First-principles data

At the LAK on r2SCAN geometries level, a Ga atom (bonded to 4 O at 1.81 to 1.92 Å) (the higher in coupling of 2 such) in amorphous Ga-Zn oxide (Ga:Zn = 1:2) (defect-free, quenched sample 1) (remark: such values missed their lab check; a learned potential made the glass) shows a quadrupole coupling C_Q of ⁷¹Ga of -18.5 MHz.
At the HSE06 on r2SCAN geometries level, a Zn atom (bonded to 4 O; 2.74 Å from the defect) at an O vacancy holding one H (charge -1; as H on metal; the missing O was bonded to 2 In and 2 Zn; nearest metals Zn at 1.6 Å, In at 1.9 Å, Zn at 2.3 Å, In at 2.8 Å and Zn at 3.5 Å) in amorphous indium gallium zinc oxide with an atomic ratio of In:Ga:Zn = 1:1:2 (remark: such values missed their lab check; a learned potential made the glass; metals trap two of the electrons, and in HSE06 such forms are almost never as stable as charge +1) shows a quadrupole coupling C_Q of ⁶⁷Zn of 19.8 MHz.
At the HSE06 on r2SCAN geometries level, an In atom (bonded to 6 O; 2.76 Å from the defect) at interstitial H (charge -1; as a hydroxyl; nearest metals Ga at 2.3 Å, In at 2.5 Å, In at 2.5 Å, In at 2.8 Å and Ga at 2.9 Å) in amorphous indium gallium zinc oxide with an atomic ratio of In:Ga:Zn = 3:1:1 (remark: such values missed their lab check, which had only other elements; a learned potential made the glass; it may ionize in a larger cell; metals trap two of the electrons, and in HSE06 such forms are almost never as stable as charge +1; includes a lasting rearrangement of the glass) shows a quadrupole coupling C_Q of ¹¹⁵In of -284 MHz.
According to rev-vdW-DF2, the band of the bend of SiH bonded to two Si and Sn (the higher in wavenumber of 2 such; one mode per cell) at the reacting site after the step SiH4(g) → SiH3* + H* (at the two atoms of one dimer (bare Si and bare Sn)) on clean Si(001)-2×1 (2.4 nm² cell) (remark: the product may have lower forms) has a harmonic wavenumber of 599 cm-1.
At the HSE06 on r2SCAN geometries level, a Ga atom (neighbours O at 1.85, 1.88 and 1.90 Å; nearest metal In at 3.06 Å; 2.57 Å from the defect) with the most spin in its sphere at an O vacancy holding one H (charge 0; as H on metal; the missing O was bonded to 2 In, 1 Ga and 1 Zn; nearest metals In at 1.9 Å, Zn at 2.0 Å, Ga at 2.6 Å, In at 2.6 Å and Zn at 3.0 Å) in amorphous In-Ga-Zn oxide (In:Ga:Zn = 1:3:6) (remark: a learned potential made the glass; this form is never the stable one in HSE06) shows a net s spin on the atom (in its PAW sphere) of 0.140 electrons, a net p spin on the atom (in its PAW sphere) of 0.121 electrons and a net d spin on the atom (in its PAW sphere) of 0.006 electrons.
At the RPBE//rev-vdW-DF2 level, Ti(NH₂)I₂* dissociation into TiI₂* and NH₂* on the N/Ti-terminated TiN(100) surface shows an activation barrier from the adsorbed reactant of 1.38 eV.
At the GGA-PBEsol level, Mg-Zr co-doped wurtzite AlN with 8.33% Mg and 8.33% Zr on the cation sites ((0001) film, +3% epitaxial strain, one Al₄₀Mg₄Zr₄N₄₈ SQS supercell) (remark: not checked against measurements) shows a static permittivity perpendicular to c (at fixed strain) of 9.68 and a static permittivity along c (at fixed strain) of 13.60.
At the r2SCAN+rVV10//rev-vdW-DF2 level, BNB adsorbed on Ru(10-15) (remark: the same calculation in rev-vdW-DF2 missed its lab check) shows a formation energy (against BH3(g), NH3(g) and H2(g)) of -4.14 eV.
According to RPBE//rev-vdW-DF2, Ni(CO)₄* dissociation to Ni(CO)₃* + CO* on Si-precovered NiSi(111) (Ni/Si termination, 2.6 Si adatoms nm⁻²) (simulation cell of 1.16 nm² in the surface plane) (remark: only an estimate, as no saddle converged; it binds differently on the clean surface; the clean surface's value is doubtful) has an energy of the transition state less that on the clean surface, both relative to the gas of 0.63 eV.
At the PBE0-D3(BJ) level, the gas-phase reaction MoOF4 + NH3 → MoOF3(NH2) + HF (remark: not checked against measurements; the barrier from the reactants' complex may be much higher) shows an activation enthalpy at 298 K (one step, from separated reactants) of 71.4 kJ/mol and an activation entropy at 298 K and 1 bar (one step, from separated reactants) of -147 J/(mol K).
At the HSE level, a Si dangling bond (backed by two Ge and one Si) with added NH2 near the interface of HfO2/SiO2 on Si0.75Ge0.25(001) strained to Si (0.6 Å into the Si₀.₇₅Ge₀.₂₅ from interface 4, lower (001) face of Si₀.₇₅Ge₀.₂₅ against SiO₂) (remark: one site in one model; the passivant also bonds to other atoms) shows a net spin moment (charge state 0) of 0.00 μB.
According to transition-state theory on PBEsol with r2SCAN+rVV10's prefactor, a single Ir adatom at a densely packed step edge of Mo(110) (remark: the same calculation in r2SCAN+rVV10 missed its lab check on barriers; the prefactor is assumed, and may be tenfold off) has a rate per path of descending the step by exchange (25 °C) of 0.0051 s⁻¹, a rate per path of descending the step by exchange (100 °C) of 3.9 s⁻¹, a rate per path of descending the step by exchange (250 °C) of 7700 s⁻¹ and a rate per path of descending the step by exchange (400 °C) of 520000 s⁻¹.